First-principles data

Q: What does transition-state theory on rev-vdW-DF2//r2SCAN+rVV10 (no better than guessing on published processes) give for the initial uptake of tricarbonyl(trimethylenemethane)ruthenium after the inhibitor trimethoxy(propyl)silane (100 Pa; a layer with a one-molecule gap in each cell wherever it stays) on clean C54 TiSi2(001) versus amorphous SiO2 with 4.1 OH groups per nm² (precursor pressure of 10 Pa) (remark: this method missed its lab check on sticking probabilities; first steps on ideal surfaces, not a film's selectivity; one patch of a glass that a learned potential made; the reference surface relaxed to a lower form; the slab has a lower form; this approach missed its lab check on selectivity; uptake on TiSi2(001) is rough)?
A: The log10 of the uptake rate on TiSi2(001) over that on SiO2 (150 °C) is 8.7.